PBEsol on r2SCAN+rVV10 geometries predicts that a free-standing (-101) film of 8 cation layers cut from monoclinic (P21/c) Hf0.5Zr0.5O2 (Hf and Zr in alternate planes, with 3 × (O replaced by 2 F) on each face per 35 Å² cell) (remark: not checked against measurements) has a surface energy (mean of both faces, relative to the crystal and free HF and H2O at 0 K) of -0.84 J/m², an energy relative to the bulk monoclinic (P21/c) phase and free HF and H2O at 0 K of -228.4 meV per cation, an energy change from the bare film (per O replaced by 2 F, taking up HF and giving off H2O, negative if favorable) of -1.632 eV and a magnitude of the difference between its faces' vacuum levels of 0.00 eV. r2SCAN+rVV10 predicts that a free-standing (110) slab of polar orthorhombic (Pca21) ZrO2 with 8 cation layers (polar axis c, at -3% biaxial strain, bare) (remark: not checked against measurements; it may have no barrier to the lower form; only metastable) has a surface energy (mean of both faces, relative to the equally strained crystal) of 2.06 J/m², an energy relative to the bulk monoclinic (P21/c) phase without strain of 678.5 meV per cation, an energy above the lowest structure found for this film of 49 meV per cation and a magnitude of the difference between its faces' vacuum levels of 0.86 eV. r2SCAN+rVV10 predicts that a free-standing (101) film of 4 cation layers cut from polar orthorhombic (Pca21) HfO2 (polar axis c, with 3 H2O taken up on each face and 1 × (H⁺ taken off on the positive face and H⁺ added on the negative face) per 36 Å² cell) (remark: not checked against measurements) has a surface energy (mean of both faces, relative to the crystal and free H2O at 0 K) of -0.10 J/m², an energy relative to the bulk monoclinic (P21/c) phase and free H2O at 0 K of -11.9 meV per cation, an energy of the crystal that it was cut from relative to the bulk monoclinic (P21/c) phase of 44.8 meV per cation and an energy change from the bare film (per cell, taking up H2O, negative if favorable) of -10.424 eV.